Calculated properties

Compound; Space group; System; Functional; Theoretical band gap [eV]; experimental value
2H-SiC (112̄0); P6₃mc, #186; H-capped slab of thickness 9.2 Å; HSE06@PBE; 3.81; bulk SiC (2H, P63mc): band gap = 3.3 eV (298 K, indirect, approximate)
Ge₃STe₂ (010); Cm, #8; 4.0 Å slab; HSE06@PBE; 1.16; -